interstitial C at the Σ7 (321)[-111] symmetric tilt grain boundary in CsCl-type RuAl, most stable interstitial site, one solute atom per 1.00 nm² by r2SCAN (remark: not checked against measurements) -> E_segr vs interstitial solute in bulk RuAl (<0 = bound) -1.19 eV
interstitial F segregated to the RuAl(110)/3C-SiC(111) interface with Si termination of the SiC, A = 1.64 nm² per solute, coincidence lattice of 13:20 surface meshes, azimuthal rotation 16.1°, SiC strained by 0.8% and -1.3% by r2SCAN (remark: not checked against measurements; an idealized interface, with no sites tried inside the SiC; the host has moments that may be an artifact) -> E_seg,min (bulk interstitial reference in RuAl, negative = bound) -3.12 eV